Simulation summary

Calculations on a (010)-oriented surface of Cu2CdGeS3Se in Cm (3.9 Å film) with LDA yield a conduction band minimum below the vacuum level of 4.2 eV. Calculations on a (001)-oriented surface of BaAu2SiSe4 in I222 (4.1 Å film) with PBEsol yield a conduction band minimum below the vacuum level of 3.4 eV.